AuInO2 (01-15) [R-3m, No. 166], terminated by a half layer of Au, with O beneath, from the bulk band edges by r²SCAN → electron affinity χ 4.75 eV
Si2BAs (112) [I-42d, No. 122], BAs-terminated, with Si beneath, from the bulk band edges by r²SCAN → electron affinity χ 4.86 eV
hexagonal elpasolite Cs2NaAlF6 (0001) [R-3m, No. 166], terminated by a half layer of Na, with Cs beneath, from the bulk band edges by r²SCAN → electron affinity χ -1.41 eV
Ruddlesden-Popper Sr3Fe2O6 (103) [I4/mmm, No. 139], O-terminated, with Sr beneath, from the bulk band edges by r2SCAN+U → electron affinity χ 2.87 eV
4H-aluminum nitride (11-20) [P63mc, No. 186], AlN-terminated, with AlN beneath, from the bulk band edges by r²SCAN → electron affinity χ 1.63 eV; vs observed: AlN (wurtzite, P63mc): electron affinity 1.9 eV (298 K)
Ba4SrSn5O15 (001) [P4/mmm, No. 123], SnO2-terminated, with BaO, SnO2, BaO, SnO2 and SrO beneath, from the bulk band edges by HSE → electron affinity χ 3.92 eV
KClO3 (potassium chlorate) [Pnma, No. 62], (010) surface plane, O-terminated, with KClO beneath, from the bulk band edges by r²SCAN → electron affinity χ 1.18 eV
CsBa2Cr2F11 [I4/mmm], (001) surface, ending in CsF over Cr, from the bulk band edges by r2SCAN+U → electron affinity χ 1.63 eV
BaNbO3 (10-11) [P63/mmc, No. 194], BaO3-terminated, with BaO beneath, from the bulk band edges by r²SCAN → electron affinity χ 2.34 eV
Rb2TeO3 (rubidium tellurite) [C2/m, No. 12], (110) surface plane, O-terminated, with Te, Rb and O beneath, from the bulk band edges by HSE → electron affinity χ 1.02 eV
SrBr2·H2O [Pnma], (101) surface, ending in H over Br, O and H, from the bulk band edges by HSE → electron affinity χ 1.05 eV
ReO2F3 (rhenium dioxide trifluoride) [P21/c, No. 14], (10-4) surface plane, terminated by O0.5F0.5 (out of ReO2F2), with Re0.5O0.5F0.5 (out of ReO2F2), a half layer of F, a half layer of F, Re0.5O1.5F1.5 (out of ReO2F2), ReO1.5F1.5 (out of ReO2F2) and F beneath, from the bulk band edges by HSE → electron affinity χ 5.09 eV
AgMgAlF6 (10-10) [P-31c, No. 163], terminated by Mg (out of MgAl), with 2 F, 2 F, Al (out of MgAl) and 2 F beneath, from the bulk band edges by r²SCAN → electron affinity χ 1.52 eV
BaSr3S4 (001) [P4/mmm, No. 123], SrS-terminated, with SrS and SrS beneath, from the bulk band edges by HSE → electron affinity χ 1.94 eV
TiVO4 (010) [P21/c, No. 14], terminated by 2 O, with TiV beneath, from the bulk band edges by r2SCAN+U → electron affinity χ 6.05 eV
LaSbO4 (lanthanum orthoantimonate) [P21/c, No. 14], (100) surface plane, O-terminated, with La beneath, from the bulk band edges by HSE → electron affinity χ 1.61 eV
VTe4 (100) [P4/mcc, No. 124], Te-terminated, with Te and V beneath, from the bulk band edges by HSE → electron affinity χ 4.46 eV
Ba3Cu2O5 (001) [Immm, No. 71], BaO-terminated, with CuO beneath, from the bulk band edges by r²SCAN → electron affinity χ 1.38 eV
Y3MnGaS7 (11-20) [P63, No. 173], Y-terminated, with YS2 beneath, from the bulk band edges by HSE → electron affinity χ 1.91 eV
sulvanite-type copper vanadium selenide (110), terminated by a half layer of Cu2Se2, with CuVSe2 beneath, from the bulk band edges by HSE → electron affinity χ 3.27 eV
SrBi2Ta2O9 [I4/mmm], (103) surface, ending in half a plane of SrO2 over TaO3, from the bulk band edges by r²SCAN → electron affinity χ 3.06 eV; vs observed: SrBi2Ta2O9 (Cmc21): electron affinity 3.4 eV (film, XPS)
MgCdSi2As4 (110) [I-4, No. 82], As-terminated, with MgSi beneath, from the bulk band edges by r²SCAN → electron affinity χ 3.64 eV
clinoenstatite (MgSiO3) [P21/c], (110) surface, ending in 2 O over 2 Mg, from the bulk band edges by r²SCAN → electron affinity χ 2.26 eV
FeMoO4 (iron(II) molybdate) [P2/c, No. 13], (010) surface plane, terminated by 2 O, with Mo beneath, from the bulk band edges by r2SCAN+U → electron affinity χ 5.72 eV